Simulation summary

anatase titanium(IV) oxide (I41/amd), Br on the O site (Br(O)) by DD-RSH-CAM => nearest-neighbour Br–Ti distance, charge state +1 2.40 Å, displacement of Br from the lattice site in charge state +1 0.78 Å, nearest-neighbour Br–Ti distance, charge state 0 2.40 Å, displacement of Br from the lattice site in charge state 0 0.76 Å